Relaxed structures from a DFT study of these cases:
- Mo(CO)6 adsorbed on a full inhibitor layer of thiophene (bound by thiophene → C4H3S* + ½ H2; 3.9 per nm²) on bare TiN(100)
- the reaction [C4H3S]* + Mo(CO)6 → [C4H3S]Mo(CO)5* + CO at a full inhibitor layer of thiophene (bound by thiophene → C4H3S* + ½ H2; 3.9 per nm²) on bare TiN(100)
- the reaction Mo(CO)6 → Mo(CO)5* + CO* at a full inhibitor layer of thiophene (bound by thiophene → C4H3S* + ½ H2; 3.9 per nm²) on bare TiN(100)
- Mo(CO)6 adsorbed on a full inhibitor layer of thiophene (bound by thiophene → C4H3S* + ½ H2; 3.9 per nm²), less one molecule per cell, on bare TiN(100)
- the reaction Mo(CO)6 → Mo(CO)5* + CO* at a full inhibitor layer of thiophene (bound by thiophene → C4H3S* + ½ H2; 3.9 per nm²), less one molecule per cell, on bare TiN(100)
- the reaction [C4H3S]* + Mo(CO)6 → [C4H3S]Mo(CO)5* + CO at a full inhibitor layer of thiophene (bound by thiophene → C4H3S* + ½ H2; 3.9 per nm²), less one molecule per cell, on bare TiN(100)

They can include metastable forms and reference structures, such as a clean host or a free molecule. Learned potentials proposed many of the starting structures, and made any amorphous part.

A slab (C34H21MoN80O6S7Ti80), relaxed in r2SCAN+rVV10 with the first 80 atoms held:
229
Lattice="13.3585 0 0 0 13.3585 0 0 0 27.5" pbc="T T F"
N 0 0 6
N 6.679 0 6
Ti 4.676 0.668 6
Ti 11.355 0.668 6
N 2.672 1.336 6
N 9.351 1.336 6
Ti 0.668 2.004 6
Ti 7.347 2.004 6
N 5.343 2.672 6
N 12.023 2.672 6
Ti 3.34 3.34 6
Ti 10.019 3.34 6
N 1.336 4.008 6
N 8.015 4.008 6
Ti 6.011 4.676 6
Ti 12.691 4.676 6
N 4.008 5.343 6
N 10.687 5.343 6
Ti 2.004 6.011 6
Ti 8.683 6.011 6
N 0 6.679 6
N 6.679 6.679 6
Ti 4.676 7.347 6
Ti 11.355 7.347 6
N 2.672 8.015 6
N 9.351 8.015 6
Ti 0.668 8.683 6
Ti 7.347 8.683 6
N 5.343 9.351 6
N 12.023 9.351 6
Ti 3.34 10.019 6
Ti 10.019 10.019 6
N 1.336 10.687 6
N 8.015 10.687 6
Ti 6.011 11.355 6
Ti 12.691 11.355 6
N 4.008 12.023 6
N 10.687 12.023 6
Ti 2.004 12.691 6
Ti 8.683 12.691 6
Ti 0 0 8.112
Ti 6.679 0 8.112
N 4.676 0.668 8.112
N 11.355 0.668 8.112
Ti 2.672 1.336 8.112
Ti 9.351 1.336 8.112
N 0.668 2.004 8.112
N 7.347 2.004 8.112
Ti 5.343 2.672 8.112
Ti 12.023 2.672 8.112
N 3.34 3.34 8.112
N 10.019 3.34 8.112
Ti 1.336 4.008 8.112
Ti 8.015 4.008 8.112
N 6.011 4.676 8.112
N 12.691 4.676 8.112
Ti 4.008 5.343 8.112
Ti 10.687 5.343 8.112
N 2.004 6.011 8.112
N 8.683 6.011 8.112
Ti 0 6.679 8.112
Ti 6.679 6.679 8.112
N 4.676 7.347 8.112
N 11.355 7.347 8.112
Ti 2.672 8.015 8.112
Ti 9.351 8.015 8.112
N 0.668 8.683 8.112
N 7.347 8.683 8.112
Ti 5.343 9.351 8.112
Ti 12.023 9.351 8.112
N 3.34 10.019 8.112
N 10.019 10.019 8.112
Ti 1.336 10.687 8.112
Ti 8.015 10.687 8.112
N 6.011 11.355 8.112
N 12.691 11.355 8.112
Ti 4.008 12.023 8.112
Ti 10.687 12.023 8.112
N 2.004 12.691 8.112
N 8.683 12.691 8.112
N 6.678 0 10.243
Ti 4.674 0.69 10.214
Ti 11.368 0.659 10.236
N 2.671 1.336 10.246
N 9.354 1.337 10.248
Ti 0.674 1.99 10.239
Ti 7.348 2.022 10.231
N 5.346 2.674 10.241
Ti 3.349 3.326 10.231
Ti 9.997 3.314 10.244
N 1.34 4.004 10.244
Ti 6.028 4.667 10.222
Ti 12.697 4.698 10.235
N 4.012 5.348 10.245
Ti 1.983 6.017 10.21
N -0.001 6.68 10.246
Ti 4.715 7.364 10.228
Ti 11.371 7.358 10.236
N 9.349 8.017 10.25
Ti 0.628 8.677 10.232
Ti 7.325 8.676 10.239
N 5.34 9.351 10.24
Ti 3.349 10.002 10.225
Ti 10.029 10.01 10.242
N 1.335 10.682 10.249
Ti 6.01 11.323 10.213
Ti 12.686 11.356 10.246
N 4.001 12.023 10.24
Ti 1.975 12.707 10.224
Ti 8.698 12.722 10.232
N 13.356 13.356 10.25
N 12.023 2.676 10.251
N 8.02 4.015 10.254
N 10.679 5.341 10.262
Ti 8.668 6.026 10.252
N 6.682 6.674 10.251
N 2.669 8.013 10.25
N 12.016 9.359 10.256
N 8.02 10.69 10.253
N 10.685 12.022 10.257
Ti 6.67 0.017 12.235
Ti 12.024 2.658 12.244
Ti 4.025 5.343 12.234
N 2.049 6.011 12.249
Ti 2.66 8.004 12.249
Ti 4.014 12.008 12.228
N 4.673 0.631 12.273
N 11.385 0.668 12.326
Ti 2.684 1.341 12.3
N 3.34 3.36 12.33
Ti 1.337 4.025 12.285
Ti 8.007 4.008 12.31
N 5.99 4.657 12.288
N 12.687 4.666 12.337
Ti 10.699 5.318 12.29
N 8.697 6.015 12.341
N 11.362 7.335 12.323
Ti 9.352 8.021 12.299
N 7.344 8.686 12.344
N 9.991 10.047 12.301
Ti 1.335 10.684 12.274
Ti 7.987 10.696 12.28
N 12.684 11.344 12.347
N 6.003 11.391 12.281
Ti 10.687 12.026 12.291
N 2.026 12.688 12.289
N 8.665 12.689 12.317
N 0.669 2.018 12.368
N 7.339 2.005 12.361
Ti 5.343 2.686 12.436
N 10.022 3.335 12.381
Ti 13.337 6.691 12.417
N 4.665 7.343 12.371
N 0.667 8.688 12.364
Ti 5.306 9.337 12.44
N 3.324 10.016 12.355
Ti 0.024 0.017 12.467
Ti 9.335 1.351 12.458
Ti 6.689 6.709 12.461
Ti 12.043 9.356 12.474
C 5.035 2.246 14.51
C 0.569 6.433 14.488
C 5.487 9.719 14.537
C 9.498 1.026 14.582
C 6.739 6.276 14.561
C 11.562 9.227 14.578
C 0.384 13.111 14.578
O 10.942 5.052 14.811
S 10.216 8.152 14.826
S 3.369 1.959 14.934
S 0.992 4.799 14.912
S 7.751 4.924 14.963
S 7.109 10.1 14.986
S 1.457 11.805 14.969
S 9.73 12.721 15.013
C 1.378 7.263 15.236
H 1.288 8.345 15.18
C 5.809 1.56 15.421
H 6.895 1.556 15.371
C 5.857 6.441 15.606
H 5.122 7.237 15.603
H 3.595 9.958 15.555
C 4.671 10.096 15.584
C 9.723 1.778 15.719
H 9.636 2.859 15.72
C 11.665 9.992 15.717
C 13.242 0.234 15.767
H 12.544 1.061 15.807
H 12.419 10.759 15.837
C 2.262 5.244 15.998
C 10.996 5.151 15.954
C 2.313 6.604 16.092
C 3.73 0.925 16.264
C 9.756 8.801 16.344
C 5.084 0.842 16.417
C 6.949 4.558 16.44
H 2.828 4.501 16.539
C 6.692 10.807 16.497
C 10.155 13.046 16.64
C 5.981 5.495 16.665
C 10.68 9.732 16.719
C 5.344 10.688 16.691
C 1.162 11.858 16.662
H 2.992 7.124 16.757
H 2.945 0.504 16.874
C 10.074 1.029 16.877
H 8.893 8.437 16.874
C 0.319 12.903 16.935
H 7.248 3.731 17.063
H 5.556 0.282 17.214
H 7.443 11.206 17.161
H 1.646 11.181 17.349
H 10.407 12.263 17.333
H 5.379 5.509 17.566
H 4.847 11.016 17.596
H 10.667 10.203 17.695
O 0.128 2.95 17.771
C 12.718 3.794 17.797
C 12.523 6.877 17.799
O 13.153 7.825 17.832
H 10.27 1.45 17.853
H 0.027 13.177 17.942
Mo 11.269 5.241 18.002
C 9.836 3.884 18.511
C 9.712 6.498 18.467
O 8.978 3.248 18.922
O 8.814 7.077 18.872
C 11.799 5.282 19.974
O 12.135 5.293 21.066

A slab (C34H21MoN80O6S7Ti80), relaxed in r2SCAN+rVV10 with the first 80 atoms held:
229
Lattice="13.3585 0 0 0 13.3585 0 0 0 27.5" pbc="T T F"
N 0 0 6
N 6.679 0 6
Ti 4.676 0.668 6
Ti 11.355 0.668 6
N 2.672 1.336 6
N 9.351 1.336 6
Ti 0.668 2.004 6
Ti 7.347 2.004 6
N 5.343 2.672 6
N 12.023 2.672 6
Ti 3.34 3.34 6
Ti 10.019 3.34 6
N 1.336 4.008 6
N 8.015 4.008 6
Ti 6.011 4.676 6
Ti 12.691 4.676 6
N 4.008 5.343 6
N 10.687 5.343 6
Ti 2.004 6.011 6
Ti 8.683 6.011 6
N 0 6.679 6
N 6.679 6.679 6
Ti 4.676 7.347 6
Ti 11.355 7.347 6
N 2.672 8.015 6
N 9.351 8.015 6
Ti 0.668 8.683 6
Ti 7.347 8.683 6
N 5.343 9.351 6
N 12.023 9.351 6
Ti 3.34 10.019 6
Ti 10.019 10.019 6
N 1.336 10.687 6
N 8.015 10.687 6
Ti 6.011 11.355 6
Ti 12.691 11.355 6
N 4.008 12.023 6
N 10.687 12.023 6
Ti 2.004 12.691 6
Ti 8.683 12.691 6
Ti 0 0 8.112
Ti 6.679 0 8.112
N 4.676 0.668 8.112
N 11.355 0.668 8.112
Ti 2.672 1.336 8.112
Ti 9.351 1.336 8.112
N 0.668 2.004 8.112
N 7.347 2.004 8.112
Ti 5.343 2.672 8.112
Ti 12.023 2.672 8.112
N 3.34 3.34 8.112
N 10.019 3.34 8.112
Ti 1.336 4.008 8.112
Ti 8.015 4.008 8.112
N 6.011 4.676 8.112
N 12.691 4.676 8.112
Ti 4.008 5.343 8.112
Ti 10.687 5.343 8.112
N 2.004 6.011 8.112
N 8.683 6.011 8.112
Ti 0 6.679 8.112
Ti 6.679 6.679 8.112
N 4.676 7.347 8.112
N 11.355 7.347 8.112
Ti 2.672 8.015 8.112
Ti 9.351 8.015 8.112
N 0.668 8.683 8.112
N 7.347 8.683 8.112
Ti 5.343 9.351 8.112
Ti 12.023 9.351 8.112
N 3.34 10.019 8.112
N 10.019 10.019 8.112
Ti 1.336 10.687 8.112
Ti 8.015 10.687 8.112
N 6.011 11.355 8.112
N 12.691 11.355 8.112
Ti 4.008 12.023 8.112
Ti 10.687 12.023 8.112
N 2.004 12.691 8.112
N 8.683 12.691 8.112
N 6.678 0 10.244
Ti 4.675 0.691 10.218
Ti 11.369 0.66 10.237
N 2.672 1.336 10.246
N 9.354 1.335 10.247
Ti 0.674 1.987 10.238
Ti 7.346 2.022 10.233
N 5.346 2.675 10.245
Ti 3.349 3.326 10.234
Ti 9.995 3.305 10.235
N 1.342 4.003 10.24
N 8.019 4.014 10.248
Ti 6.027 4.667 10.229
Ti 12.706 4.693 10.232
N 4.014 5.348 10.247
Ti 1.989 6.021 10.204
Ti 8.658 6.027 10.238
N 0 6.68 10.248
Ti 4.714 7.362 10.235
Ti 11.374 7.365 10.219
Ti 0.631 8.679 10.234
Ti 7.323 8.674 10.241
N 5.339 9.35 10.244
Ti 3.348 10 10.231
Ti 10.026 10.01 10.24
Ti 6.01 11.322 10.216
Ti 12.686 11.356 10.245
N 4.001 12.023 10.244
Ti 1.976 12.707 10.23
Ti 8.696 12.724 10.233
N 12.024 2.676 10.252
N 10.681 5.34 10.251
N 6.679 6.674 10.255
N 2.67 8.014 10.254
N 9.349 8.018 10.25
N 12.015 9.361 10.255
N 1.335 10.683 10.252
N 8.019 10.689 10.254
N 10.684 12.022 10.257
N 13.355 13.355 10.25
Ti 6.674 0.018 12.236
Ti 12.023 2.668 12.247
Ti 4.024 5.346 12.242
Ti 10.694 5.324 12.241
N 2.051 6.008 12.218
Ti 4.016 12.007 12.232
N 4.676 0.633 12.281
N 11.379 0.669 12.33
Ti 2.682 1.336 12.302
N 3.34 3.359 12.325
Ti 1.336 4.024 12.281
Ti 8.015 3.999 12.301
N 5.997 4.662 12.309
N 8.705 6.013 12.308
N 11.365 7.329 12.301
Ti 2.654 8.003 12.267
Ti 9.359 8.02 12.295
N 0.659 8.693 12.349
N 7.348 8.681 12.342
N 9.989 10.04 12.311
Ti 1.332 10.689 12.276
Ti 7.989 10.693 12.285
N 12.678 11.341 12.347
N 6.005 11.391 12.284
Ti 10.684 12.023 12.283
N 2.023 12.689 12.305
N 8.668 12.687 12.322
N 0.668 2.02 12.369
N 7.339 2.006 12.359
N 10.026 3.342 12.379
N 12.683 4.671 12.354
Ti 13.328 6.684 12.408
N 4.67 7.34 12.382
Ti 5.308 9.332 12.442
N 3.323 10.016 12.367
Ti 0.016 0.022 12.469
Ti 9.344 1.347 12.461
Ti 5.341 2.691 12.45
Ti 6.696 6.701 12.479
Ti 12.035 9.354 12.476
C 5.003 2.293 14.532
C 0.706 6.489 14.466
C 5.53 9.724 14.535
C 9.458 1.055 14.584
C 6.935 6.322 14.592
C 11.525 9.155 14.569
C 0.298 13.121 14.59
S 3.335 1.946 14.913
S 1.265 4.893 14.865
S 7.943 4.945 14.902
S 10.328 7.912 14.852
H 1.479 8.451 14.941
C 1.628 7.376 14.999
S 7.166 10.059 14.986
S 1.354 11.813 15.014
S 9.647 12.769 15.086
O 11.342 4.631 15.435
C 5.773 1.658 15.483
H 6.858 1.694 15.467
H 3.639 10.071 15.526
C 2.75 5.417 15.589
C 2.76 6.784 15.632
C 4.72 10.16 15.563
C 9.58 1.845 15.71
H 9.518 2.924 15.663
C 11.519 9.968 15.678
C 13.107 0.236 15.763
H 12.395 1.055 15.782
C 6.294 6.614 15.777
H 12.16 10.836 15.766
H 5.637 7.469 15.866
H 3.447 4.721 16.033
H 3.552 7.353 16.101
C 3.694 0.939 16.264
C 9.809 8.533 16.368
C 5.044 0.92 16.464
C 7.427 4.717 16.526
C 11.629 4.875 16.514
C 6.759 10.819 16.475
C 10.582 9.608 16.697
C 5.406 10.754 16.661
C 1.003 11.863 16.696
C 9.909 13.145 16.737
H 2.907 0.496 16.856
C 9.806 1.139 16.923
C 6.571 5.73 16.859
H 9.023 8.054 16.932
C 0.146 12.902 16.943
H 7.809 3.918 17.143
H 7.517 11.206 17.138
H 5.513 0.393 17.285
H 1.456 11.177 17.395
H 10.085 12.38 17.476
O 0.091 8.16 17.64
H 10.499 10.12 17.649
H 4.914 11.121 17.554
H 9.885 1.603 17.896
H 6.162 5.846 17.856
C 12.991 7.139 17.852
H 13.166 13.164 17.939
O 1.553 3.688 18.135
C 0.6 4.313 18.202
Mo 12.184 5.326 18.45
C 10.364 6.198 18.83
O 9.344 6.629 19.111
C 11.434 3.605 19.243
O 11.037 2.669 19.769
C 12.783 5.837 20.339
O 13.13 6.131 21.387

A slab (C34H21MoN80O6S7Ti80), relaxed in r2SCAN+rVV10 with the first 80 atoms held:
229
Lattice="13.3585 0 0 0 13.3585 0 0 0 27.5" pbc="T T F"
N 0 0 6
N 6.679 0 6
Ti 4.676 0.668 6
Ti 11.355 0.668 6
N 2.672 1.336 6
N 9.351 1.336 6
Ti 0.668 2.004 6
Ti 7.347 2.004 6
N 5.343 2.672 6
N 12.023 2.672 6
Ti 3.34 3.34 6
Ti 10.019 3.34 6
N 1.336 4.008 6
N 8.015 4.008 6
Ti 6.011 4.676 6
Ti 12.691 4.676 6
N 4.008 5.343 6
N 10.687 5.343 6
Ti 2.004 6.011 6
Ti 8.683 6.011 6
N 0 6.679 6
N 6.679 6.679 6
Ti 4.676 7.347 6
Ti 11.355 7.347 6
N 2.672 8.015 6
N 9.351 8.015 6
Ti 0.668 8.683 6
Ti 7.347 8.683 6
N 5.343 9.351 6
N 12.023 9.351 6
Ti 3.34 10.019 6
Ti 10.019 10.019 6
N 1.336 10.687 6
N 8.015 10.687 6
Ti 6.011 11.355 6
Ti 12.691 11.355 6
N 4.008 12.023 6
N 10.687 12.023 6
Ti 2.004 12.691 6
Ti 8.683 12.691 6
Ti 0 0 8.112
Ti 6.679 0 8.112
N 4.676 0.668 8.112
N 11.355 0.668 8.112
Ti 2.672 1.336 8.112
Ti 9.351 1.336 8.112
N 0.668 2.004 8.112
N 7.347 2.004 8.112
Ti 5.343 2.672 8.112
Ti 12.023 2.672 8.112
N 3.34 3.34 8.112
N 10.019 3.34 8.112
Ti 1.336 4.008 8.112
Ti 8.015 4.008 8.112
N 6.011 4.676 8.112
N 12.691 4.676 8.112
Ti 4.008 5.343 8.112
Ti 10.687 5.343 8.112
N 2.004 6.011 8.112
N 8.683 6.011 8.112
Ti 0 6.679 8.112
Ti 6.679 6.679 8.112
N 4.676 7.347 8.112
N 11.355 7.347 8.112
Ti 2.672 8.015 8.112
Ti 9.351 8.015 8.112
N 0.668 8.683 8.112
N 7.347 8.683 8.112
Ti 5.343 9.351 8.112
Ti 12.023 9.351 8.112
N 3.34 10.019 8.112
N 10.019 10.019 8.112
Ti 1.336 10.687 8.112
Ti 8.015 10.687 8.112
N 6.011 11.355 8.112
N 12.691 11.355 8.112
Ti 4.008 12.023 8.112
Ti 10.687 12.023 8.112
N 2.004 12.691 8.112
N 8.683 12.691 8.112
N 13.357 0 10.242
Ti 4.68 0.689 10.221
Ti 11.364 0.655 10.238
N 2.674 1.336 10.243
N 9.354 1.336 10.249
Ti 0.674 1.992 10.231
Ti 7.348 2.017 10.236
N 5.346 2.671 10.242
N 12.023 2.676 10.248
Ti 3.35 3.324 10.224
Ti 10 3.315 10.245
N 1.338 4.008 10.242
Ti 6.026 4.664 10.223
Ti 12.691 4.704 10.231
N 4.01 5.348 10.244
N 10.679 5.341 10.25
Ti 1.983 6.022 10.209
Ti 8.669 6.009 10.241
N -0.001 6.682 10.249
N 6.682 6.671 10.245
Ti 4.711 7.363 10.228
Ti 11.376 7.353 10.239
Ti 0.624 8.676 10.234
Ti 7.312 8.675 10.227
N 5.34 9.352 10.243
Ti 3.358 10.002 10.229
Ti 10.036 10.015 10.236
Ti 6.013 11.328 10.22
Ti 12.688 11.358 10.24
N 4.004 12.024 10.246
Ti 1.981 12.71 10.227
Ti 8.698 12.72 10.238
N 6.682 13.357 10.249
N 8.019 4.008 10.254
N 2.668 8.016 10.253
N 9.348 8.013 10.252
N 12.016 9.357 10.261
N 1.338 10.683 10.251
N 8.021 10.687 10.256
N 10.685 12.02 10.253
Ti 12.027 2.663 12.237
Ti 4.024 5.343 12.235
N 2.049 6.015 12.243
Ti 9.358 8.016 12.245
Ti 4.017 12.012 12.236
Ti 6.684 0.012 12.254
N 4.681 0.636 12.295
Ti 2.678 1.337 12.296
N 0.671 2.028 12.343
N 7.328 2.008 12.344
N 3.333 3.362 12.302
Ti 1.335 4.033 12.281
Ti 8.005 3.997 12.306
N 5.99 4.653 12.281
N 12.691 4.667 12.324
Ti 10.695 5.325 12.301
N 8.693 6.013 12.329
Ti 2.661 8.005 12.257
N 7.35 8.672 12.324
N 9.985 10.015 12.312
Ti 1.334 10.693 12.255
Ti 7.997 10.684 12.282
N 6.015 11.386 12.293
N 12.7 11.357 12.311
Ti 10.694 12.011 12.28
N 2.025 12.684 12.318
N 8.682 12.679 12.337
N 11.372 0.668 12.357
N 10.025 3.328 12.372
Ti 13.324 6.702 12.415
N 4.667 7.342 12.368
N 11.348 7.356 12.386
N 0.66 8.695 12.359
Ti 5.315 9.337 12.443
N 3.328 10.018 12.374
Ti 0.034 0.029 12.452
Ti 9.37 1.337 12.478
Ti 5.333 2.682 12.456
Ti 6.69 6.697 12.457
Ti 12.016 9.347 12.493
C 4.902 2.424 14.528
O 10.848 5.24 14.517
C 6.737 6.248 14.542
C 0.563 6.462 14.484
C 5.596 9.688 14.532
H 11.819 11.949 14.467
C 9.209 1.197 14.606
C 11.672 9.792 14.632
C 0.314 13.339 14.578
S 3.236 2.051 14.877
S 1.071 4.845 14.883
S 7.765 4.922 14.972
S 7.251 9.8 15.046
C 11.45 11.1 15.038
C 1.428 7.324 15.133
H 1.306 8.402 15.08
S 1.33 12.095 15.215
S 8.264 13.244 15.218
H 12.398 1.458 15.524
C 4.812 10.222 15.533
H 3.73 10.279 15.453
C 5.647 1.963 15.585
H 6.722 2.06 15.609
H 10.185 2.879 15.568
C 10.875 5.704 15.581
C 5.856 6.431 15.583
H 5.129 7.231 15.564
C 13.101 0.641 15.65
C 9.584 1.982 15.682
C 2.461 5.339 15.784
C 2.476 6.702 15.871
S 10.962 8.832 15.903
H 3.101 4.624 16.277
C 10.837 11.315 16.298
C 3.569 1.258 16.368
C 6.987 4.602 16.472
H 3.198 7.249 16.464
C 6.88 10.568 16.538
C 4.908 1.332 16.627
C 5.999 5.522 16.669
C 5.526 10.701 16.67
H 10.663 12.296 16.719
C 8.354 0.397 16.85
C 0.099 0.137 16.928
C 9.119 1.531 16.947
C 10.503 10.147 16.909
C 0.951 12.424 16.855
H 2.772 0.867 16.98
H 7.339 3.826 17.135
H 7.655 10.804 17.25
Mo 10.944 6.631 17.354
H 5.354 0.955 17.539
C 8.96 7.167 17.46
H 5.415 5.568 17.58
H 5.055 11.118 17.552
H 7.876 13.204 17.645
C 12.899 6.164 17.726
O 7.915 7.558 17.701
H 1.407 11.88 17.666
C 0.661 9.294 17.792
H 13.104 0.55 17.865
H 9.344 2.02 17.886
H 10.049 9.98 17.874
O 0.564 5.868 18.145
C 10.494 5.009 18.358
O 0.311 9.502 18.843
O 10.22 4.057 18.949
C 11.088 7.683 19.117
O 11.154 8.228 20.119

A slab (C33H21MoN80O5S7Ti80), relaxed in r2SCAN+rVV10 with the first 80 atoms held:
227
Lattice="13.3585 0 0 0 13.3585 0 0 0 27.5" pbc="T T F"
N 0 0 6
N 6.679 0 6
Ti 4.676 0.668 6
Ti 11.355 0.668 6
N 2.672 1.336 6
N 9.351 1.336 6
Ti 0.668 2.004 6
Ti 7.347 2.004 6
N 5.343 2.672 6
N 12.023 2.672 6
Ti 3.34 3.34 6
Ti 10.019 3.34 6
N 1.336 4.008 6
N 8.015 4.008 6
Ti 6.011 4.676 6
Ti 12.691 4.676 6
N 4.008 5.343 6
N 10.687 5.343 6
Ti 2.004 6.011 6
Ti 8.683 6.011 6
N 0 6.679 6
N 6.679 6.679 6
Ti 4.676 7.347 6
Ti 11.355 7.347 6
N 2.672 8.015 6
N 9.351 8.015 6
Ti 0.668 8.683 6
Ti 7.347 8.683 6
N 5.343 9.351 6
N 12.023 9.351 6
Ti 3.34 10.019 6
Ti 10.019 10.019 6
N 1.336 10.687 6
N 8.015 10.687 6
Ti 6.011 11.355 6
Ti 12.691 11.355 6
N 4.008 12.023 6
N 10.687 12.023 6
Ti 2.004 12.691 6
Ti 8.683 12.691 6
Ti 0 0 8.112
Ti 6.679 0 8.112
N 4.676 0.668 8.112
N 11.355 0.668 8.112
Ti 2.672 1.336 8.112
Ti 9.351 1.336 8.112
N 0.668 2.004 8.112
N 7.347 2.004 8.112
Ti 5.343 2.672 8.112
Ti 12.023 2.672 8.112
N 3.34 3.34 8.112
N 10.019 3.34 8.112
Ti 1.336 4.008 8.112
Ti 8.015 4.008 8.112
N 6.011 4.676 8.112
N 12.691 4.676 8.112
Ti 4.008 5.343 8.112
Ti 10.687 5.343 8.112
N 2.004 6.011 8.112
N 8.683 6.011 8.112
Ti 0 6.679 8.112
Ti 6.679 6.679 8.112
N 4.676 7.347 8.112
N 11.355 7.347 8.112
Ti 2.672 8.015 8.112
Ti 9.351 8.015 8.112
N 0.668 8.683 8.112
N 7.347 8.683 8.112
Ti 5.343 9.351 8.112
Ti 12.023 9.351 8.112
N 3.34 10.019 8.112
N 10.019 10.019 8.112
Ti 1.336 10.687 8.112
Ti 8.015 10.687 8.112
N 6.011 11.355 8.112
N 12.691 11.355 8.112
Ti 4.008 12.023 8.112
Ti 10.687 12.023 8.112
N 2.004 12.691 8.112
N 8.683 12.691 8.112
N 6.681 0 10.248
Ti 4.678 0.69 10.222
Ti 11.367 0.66 10.232
N 2.674 1.334 10.242
N 9.354 1.338 10.246
Ti 0.675 1.984 10.231
Ti 7.347 2.021 10.235
N 5.347 2.674 10.246
N 12.025 2.676 10.248
Ti 3.353 3.323 10.23
Ti 10 3.317 10.244
N 1.34 4.004 10.237
Ti 6.026 4.669 10.232
Ti 12.693 4.699 10.234
N 4.014 5.346 10.246
Ti 1.991 6.024 10.2
Ti 8.668 6.009 10.243
Ti 4.71 7.359 10.235
Ti 11.375 7.353 10.233
N 9.347 8.014 10.25
Ti 0.622 8.68 10.242
Ti 7.312 8.672 10.232
N 5.339 9.351 10.245
Ti 3.354 9.996 10.232
Ti 10.037 10.012 10.234
Ti 6.012 11.327 10.218
Ti 12.688 11.359 10.241
N 4.001 12.022 10.247
N 10.685 12.023 10.245
Ti 1.977 12.708 10.232
Ti 8.695 12.722 10.237
N 13.355 13.357 10.245
N 8.019 4.01 10.25
N 10.681 5.342 10.252
N 0.001 6.681 10.251
N 6.682 6.672 10.253
N 2.667 8.016 10.255
N 12.017 9.357 10.258
N 1.337 10.682 10.251
N 8.021 10.688 10.253
Ti 6.683 0.017 12.246
Ti 12.028 2.666 12.24
N 2.053 6.001 12.196
Ti 9.355 8.013 12.243
Ti 4.017 12.008 12.236
N 4.682 0.635 12.291
N 11.369 0.669 12.344
Ti 2.673 1.324 12.297
N 7.332 2.007 12.344
N 3.336 3.354 12.309
Ti 1.337 4.022 12.272
Ti 8.014 3.996 12.305
N 5.995 4.662 12.305
N 12.698 4.668 12.338
Ti 4.021 5.347 12.25
Ti 10.706 5.331 12.303
N 8.699 6.016 12.313
Ti 2.655 8.002 12.279
N 7.35 8.674 12.327
N 9.997 10.02 12.32
Ti 1.326 10.692 12.257
Ti 7.994 10.692 12.281
N 6.011 11.391 12.283
N 12.689 11.358 12.317
Ti 10.696 12.021 12.256
N 2.018 12.682 12.327
N 8.68 12.685 12.35
N 0.668 2.018 12.354
N 10.031 3.336 12.372
Ti 13.338 6.701 12.39
N 4.672 7.34 12.379
N 11.355 7.351 12.362
N 0.653 8.698 12.36
Ti 5.312 9.333 12.435
N 3.323 10.016 12.374
Ti 0.008 0.017 12.479
Ti 9.367 1.341 12.473
Ti 5.332 2.688 12.463
Ti 6.691 6.698 12.497
Ti 11.994 9.335 12.509
C 0.824 6.501 14.436
C 4.933 2.4 14.547
O 10.918 5.401 14.54
C 5.589 9.744 14.518
H 10.27 11.289 14.504
C 9.297 1.28 14.605
C 6.919 6.33 14.611
C 0.192 13.255 14.604
C 11.651 9.614 14.67
S 1.324 4.88 14.825
H 1.766 8.424 14.807
S 3.287 1.93 14.875
S 7.831 4.888 14.894
C 1.849 7.339 14.864
S 7.251 9.933 14.984
C 10.947 10.707 15.13
S 1.133 11.944 15.217
S 8.442 13.321 15.32
H 10.277 3.025 15.44
C 2.907 5.329 15.384
C 3.001 6.692 15.391
C 11.161 5.968 15.525
H 3.729 10.284 15.48
C 4.814 10.267 15.53
H 12.474 1.503 15.586
C 5.693 1.966 15.607
C 9.723 2.111 15.627
C 13.105 0.628 15.692
H 6.761 2.128 15.653
H 3.601 4.608 15.79
C 6.373 6.689 15.828
H 3.872 7.219 15.754
H 5.813 7.606 15.956
S 12.515 9.003 16.073
C 3.653 1.107 16.343
C 7.407 4.727 16.548
C 6.893 10.719 16.472
C 11.079 11.055 16.503
C 4.981 1.258 16.62
C 5.541 10.796 16.639
C 8.645 0.52 16.928
H 2.873 0.653 16.934
C 9.372 1.682 16.934
C 6.64 5.802 16.905
C 0.911 12.354 16.868
C 0.153 0.134 16.958
H 10.597 11.913 16.953
H 7.784 3.92 17.156
C 11.904 10.205 17.162
H 7.675 10.977 17.169
Mo 11.466 6.875 17.285
C 9.622 7.768 17.292
H 5.441 0.882 17.526
O 8.615 8.282 17.456
H 5.076 11.204 17.528
C 13.336 6.102 17.621
H 1.343 11.765 17.662
H 9.646 2.21 17.839
H 8.242 13.342 17.774
H 13.248 0.597 17.901
H 6.304 5.969 17.921
O 0.986 5.685 17.966
C 10.697 5.312 18.182
H 12.201 10.217 18.199
O 10.253 4.392 18.721
C 11.68 7.721 19.149
O 11.752 8.134 20.213
